## Mg2Zn3CdSe4Te2 in Cm
LDA results
hole effective mass mh* harmonically averaged over directions: 0.302 m_0
ΔH_mix relative to MgZn2Se2Te (Cmc21) and MgCd2Se2Te (Cmc21): 7.612 meV atom⁻¹

## Rb2MgZn2Se4 (010) surface in C2/m, monoclinic, film thickness 8.0 Å
r2SCAN+rVV10 results
surface energy γ: 0.60 J/m2

## MgZn2S2Te in Imm2, (100) surface, 8.0 Å film
HSE06 results
electron affinity χ: 3.13 eV

## MgV2Cl6 in C2/m, neutral V vacancy, 27-atom cell
rVV10 results
remark: not the ground state
theoretical largest energy gap near the Fermi level: 1.245 eV
theoretical energy separation between the highest filled and lowest empty states: 0.130 eV

## NaO3 (010) surface in Imm2, orthorhombic, film thickness 8.1 Å
HSE03 results
N(E) within ~0.2 eV of EF: 0.264 states/eV per atom

## Rb5AgSb2 in R-3m, rhombohedral, neutral Ag vacancy defect (Vac_Ag), 32-atom supercell, referenced to the pure elements
PBEsol results
E_f: 1.12 eV

## Ni2PdCd4 in I4/mmm, tetragonal
PBEsol results
N(E) within ~0.4 eV of EF: 0.434 states/eV per atom

## CdClI in P21/m, monoclinic, free-standing 2D crystal, 3 layers thick
rVV10 results
electron affinity χ: 4.29 eV

## rock-salt ZrN in Fm-3m, neutral H interstitial, 32-atom cell
LDA results
N(E) within ~0.4 eV of EF: 0.305 states/eV per atom

## HfZr2CoNi2Al3 in Amm2
SevenNet-0 (machine-learned potential) results
remark: doubtful: it relaxed to a cell whose proportions differ from the given one's by over 8%
incompressibility: 120 GPa

## eta-Ti4Cu2O, Ta at the Cu position (Ta_Cu), substituted fraction x = 1/8
r2SCAN results
N(E) within ~0.4 eV of EF: 0.650 states/eV per atom
spin polarisation near the Fermi level: -7.43 %
net magnetic moment of the simulation cell (spin only): 6.678 μB
largest local magnetic moment (spin contribution): 0.495 μB

## Pt7Ni2 in P-31m, trigonal
PET-OMat-S (machine-learned potential) results
volume: 14.7 Å^3/atom

## Rh4InSn6 in I-42m, tetragonal
r2SCAN results
E_f: -0.39 eV per atom

## K2VBr6 in C2/m, monoclinic
vdW-DF2 results
volume: 32.2 Å^3/atom

## TaFeTe2 in P3m1, trigonal, free-standing 2D crystal, 3 layers thick
r2SCAN+D3(BJ) results
total magnetic moment per atom: 0.25 Bohr magnetons per atom

## BaAlSiF (100) surface in P4/nmm, tetragonal, film thickness 4.2 Å
r2SCAN results
theoretical direct gap Eg,dir: 0.758 eV

## Ru3Ga2Al, (010)-cut slab, ≈13-Å-thick layer, film plane {110} in the underlying cubic frame, outermost Ga exchanged for Si
vdW-DF3-opt1 results
theoretical E_gap: 0.00 eV

## Hf2Pt9Zn in P4/mmm, tetragonal, Au at the Pt position (Au_Pt) (site 2 of 4), substituted fraction x = 1/18
PBEsol results
N(E) within ~0.4 eV of EF: 0.428 states/eV per atom

## chalcopyrite ZnSiAs2 in I-42d, V substituting for Si, 1 in 8
r2SCAN+rVV10 results
net magnetic moment of the simulation cell (spin only): 1 μB
largest local magnetic moment (spin contribution): 1.199 μB

## LaY2BiTe2 in C2/m, monoclinic
PET-OMAD-S (machine-learned potential) results
incompressibility: 61 GPa

## W2STe3 in Pmn21, orthorhombic, Cl at the S position (Cl_S), substituted fraction x = 1/4
SCAN results
theoretical largest energy gap near the Fermi level: 0.428 eV
theoretical energy separation between the highest filled and lowest empty states: 0.000 eV

## RuIrO4 (010) surface in Cmmm, orthorhombic, film thickness 9.5 Å
LDA results
remark: doubtful: it includes the strain energy of another functional's geometry
surface energy γ: 1.85 J/m2

## La2Ni3IrGe4 in P4mm, neutral Ni vacancy (4-fold site), 30-atom cell, from the pure elements
PET-OMat-S (machine-learned potential) results
E_f: 0.79 eV

## LaPt3Al2 in Cmcm, (110) surface, 12.7 Å film
SCAN+rVV10 results
N(E) within ~0.2 eV of EF: 0.500 states/eV per atom

## wolframite-type ScTaO4, Ru at the Sc position (Ru_Sc), substituted fraction x = 1/4
PBEsol results
substitution energy E_sub: 8.02 eV

## MgAl2SeS3 in Cm, monoclinic
r2SCAN results
volume: 22.6 Å^3/atom

## Tl2O2ClBr in Pmm2, sheet, 2 layers
r2SCAN+D3(BJ) results
remark: doubtful
hole effective mass mh* harmonically averaged over directions: 1.886 m_0

## Pd6Cu5Ge (010) surface in Cmmm, orthorhombic, film thickness 12.6 Å
r2SCAN+D3(BJ)-ATM results
N(E) within ~0.2 eV of EF: 0.299 states/eV per atom

## 2H-AgAlO2, Fe at the Ag position (Fe_Ag), substituted fraction x = 1/8
r2SCAN+rVV10 results
substitution energy E_sub: 0.47 eV

## CaAg2GeF8 in Cmmm, (010) surface, 3.8 Å film
LDA results
electron affinity χ: 4.42 eV

## SrCa2Al (110) surface in P4/mmm, tetragonal, film thickness 8.0 Å
r2SCAN results
average nearest-neighbor distance: 3.433 Å
height difference between the highest and lowest nuclei in the film: 6.174 Å
minimum distance between any two atoms: 3.202 Å

## Gd2ZrO5 (001) surface in Cmcm, orthorhombic, film thickness 16.3 Å
HSE06 results
theoretical E_gap: 3.91 eV